We ran r2SCAN meta-GGA on Br$_{8}$FGeNb$_{3}$O$_{3}$ in P1 and found that its G is 7 GPa and its E is 18 GPa.
When Bi7TaO16 in P-1 is calculated with r2SCAN meta-GGA, the G is 40 GPa and the E is 99 GPa.
We ran r2SCAN meta-GGA on N$_{3}$Zr$_{4}$ in I4/mmm and found that its G is 86 GPa and its E is 228 GPa.
When CoNi$_{2}$O$_{6}$Rb in C2/m is calculated with r2SCAN+U, the G is 38 GPa and the E is 98 GPa.
We ran r2SCAN meta-GGA on AgScTe$_{4}$V$_{2}$ in Pmna and found that its G is 30 GPa and its E is 78 GPa.
We ran r2SCAN meta-GGA on Al$_{3}$FGe$_{3}$O$_{12}$Tl$_{4}$ in P$\bar{4}$3n and found that its G is 20 GPa and its E is 55 GPa.
We ran r2SCAN+U on As$_{2}$CuO$_{6}$Zn$_{2}$ in Pbam and found that its G is 21 GPa and its E is 56 GPa.
We ran r2SCAN meta-GGA on CePd6O8 in Pm-3 and found that its G is 45 GPa and its E is 124 GPa.
We ran r2SCAN meta-GGA on CoZn$_{3}$ in I4/mmm and found that its G is 56.7 GPa and its E is 149 GPa.
When PbSn7O16 in Cmmm is calculated with r2SCAN+rVV10, the G is 91 GPa and the E is 237 GPa.
When Al$_{4}$AsSb$_{3}$ in P$\bar{4}$3m is calculated with r2SCAN+rVV10, the G is 35 GPa and the E is 87 GPa.
We ran r2SCAN meta-GGA on lutetium oxide fluoride in F$\bar{4}$3m and found that its G is 78 GPa and its E is 204 GPa.
When rhombohedral perovskite mercury titanate in R3c is calculated with r2SCAN+rVV10, the G is 69 GPa and the E is 182 GPa.
When Al$_{2}$CN in Pm is calculated with r2SCAN meta-GGA, the G is 92 GPa and the E is 235 GPa.
When ScTi4C4O in I4/m is calculated with r2SCAN meta-GGA, the G is 187 GPa and the E is 444 GPa.
We ran r2SCAN+rVV10 on B$_{4}$F$_{4}$H$_{16}$P$_{4}$ in Cm and found that its G is 5 GPa and its E is 14 GPa.
When HfTi2B6 in P6/mmm is calculated with r2SCAN+rVV10, the G is 259 GPa and the E is 584 GPa.
We ran r2SCAN+U on AgCs$_{2}$NiO$_{4}$ in Amm2 and found that its G is 12 GPa and its E is 32 GPa.
We ran r2SCAN meta-GGA on B$_{4}$CoMg in Cmmm and found that its G is 164 GPa and its E is 391 GPa.
We ran r2SCAN+rVV10 on Ir4Ge3As2Se3 in P1 and found that its G is 97 GPa and its E is 242 GPa.
When SbSc$_{3}$Te$_{2}$ in Cmcm is calculated with r2SCAN+rVV10, the G is 42 GPa and the E is 106 GPa.
We ran r2SCAN meta-GGA on NScZr$_{3}$ in Pm$\bar{3}$m and found that its G is 64 GPa and its E is 165 GPa.
When V2Be3Si in P63/mmc is calculated with r2SCAN meta-GGA, the G is 173 GPa and the E is 395 GPa.
We ran r2SCAN meta-GGA on MgO$_{5}$Zn$_{4}$ in P2$_{1}$ and found that its G is 43 GPa and its E is 119 GPa.
When KVO3 in Pbcm is calculated with r2SCAN+U, the G is 12 GPa and the E is 31 GPa.
When CsLa$_{2}$O$_{8}$RbSi$_{2}$ in P2$_{1}$ is calculated with r2SCAN meta-GGA, the G is 34 GPa and the E is 89 GPa.
We ran r2SCAN meta-GGA on B2 nickel beryllide and found that its G is 70 GPa and its E is 188 GPa. Measurements on it find a Young's modulus of 186 GPa (B2).
When As$_{4}$Cs$_{4}$SiTi in I222 is calculated with r2SCAN meta-GGA, the G is 6 GPa and the E is 17 GPa.
We ran r2SCAN+rVV10 on Be$_{2}$GeHf$_{4}$SiTe$_{2}$ in Pmm2 and found that its G is 92 GPa and its E is 223 GPa.
We ran r2SCAN meta-GGA on RaGeO3 in P63/mmc and found that its G is 30 GPa and its E is 81 GPa.
We ran r2SCAN+rVV10 on AlAuO$_{2}$ in Pna2$_{1}$ and found that its G is 31 GPa and its E is 85 GPa.
We ran r2SCAN meta-GGA on AlMo$_{3}$Zr$_{2}$ in P6$_{3}$/mmc and found that its G is 62 GPa and its E is 165 GPa.